When near-interfacial indium vacancy in the Al2O3/In0.5Ga0.5As(110) system (7.0 Å into the In0.5Ga0.5As from interface 2, the lower (110) face of In0.5Ga0.5As against Al2O3, at a site bonded to 4 As) is calculated with r2SCAN meta-GGA (remark: one site in one model; a metastable level in HSE06; the same calculation in HSE06 missed its lab check), the thermodynamic charge transition level ε(0/-1) referenced to the In0.5Ga0.5As valence band maximum is 0.05 eV and the thermodynamic charge transition level ε(-1/-2) referenced to the In0.5Ga0.5As valence band maximum is 0.11 eV.